r2SCAN shifted to the HSE06 gap run on tetragonal Ca2 Cu1 F6 (P4₂/mnm, #136) finished: refractive index at long wavelengths = 1.42, electronic permittivity = 2.02, refractive index at 589 nm = 1.43, birefringence at long wavelengths = 0.008, birefringence at 589 nm = 0.008, Abbe number = 100
r2SCAN+rVV10 run on rhombohedral Pb1 S6 Sn2 U1 (R3, #146) finished: mean Bader basin volume (Pb) = 24.9 Å³, mean Bader basin volume (U) = 18.0 Å³, mean Bader basin volume (Sn) = 22.3 Å³, mean Bader basin volume (S) = 29.4 Å³
r2SCAN run on MgZnGa2 (Cmcm) finished: absorption of a small sphere in water (400 to 700 nm) = 5.7 μm²/μm³, absorption of a small sphere in water (700 to 1350 nm) = 3.0 μm²/μm³
r2SCAN run on hexagonal Ca2 Pt1 Zn3 (P6₃/mmc, #194) finished: plasma frequency = 4.64 eV, rms Fermi velocity = 5.74 ×10⁵ m/s, resistivity times mean free path = 14.0 ×10⁻¹⁶ Ω m², lowest plasma frequency = 4.55 eV, highest plasma frequency = 4.68 eV, resistivity times mean free path along best axis = 13.8 ×10⁻¹⁶ Ω m²
r2SCAN run on hexagonal B1 Mg1 Rh1 (P6₂22, #180) finished: reflectance (450 nm) = 46 %, reflectance (550 nm) = 52 %, reflectance (633 nm) = 50 %, reflectance (650 nm) = 50 %
r2SCAN run on K2RhH2F8 (P21/c) finished: mean electron mass = 34.00 m_e
r2SCAN run on orthorhombic Ge2 In1 Sr6 (Immm, #71) finished: largest spin moment within a sphere = 0.13 μB
r2SCAN run on tetragonal Mg1 Sc9 Zr2 (P4/mmm, #123) finished: states at the Fermi level per eV per atom of its element (Sc 3d) = 0.97, states at the Fermi level per eV per atom of its element (Zr 4d) = 1.20